First-principles data

LiI in Fm-3m, (100) surface, against: Si by band alignment (HSE06, as a correction to r²SCAN+rVV10) => HSE06 electron injection barrier from silicon at the most stable face 3.17 eV, HSE06 hole injection barrier from silicon at the most stable surface 1.00 eV, minimum band offset relative to silicon (HSE06) 1.00 eV
(100) rock-salt CaO surface in Fm-3m, #225, against: Si by band alignment (HSE06, as a correction to r²SCAN+rVV10) => HSE06 electron injection barrier from silicon at the most stable face 4.67 eV, HSE06 hole injection barrier from silicon at the most stable surface -0.50 eV, minimum band offset relative to silicon (HSE06) -0.50 eV